Computed values

copper gallium aluminum telluride (Cu2GaAlTe4) in I-4 by r2SCAN and r2SCAN+rVV10 => ordinary index of refraction n_o (E ⊥ c) 3.163, n (E ∥ c) 3.160
barium strontium germanide (BaSrGe) in Pnma by DFT (r2SCAN) => √⟨u²⟩ per Cartesian component for Ba at 298 K 0.145 angstrom, √⟨u²⟩ per Cartesian component for Sr at 298 K 0.125 angstrom, √⟨u²⟩ per Cartesian component for Ge at 298 K 0.124 angstrom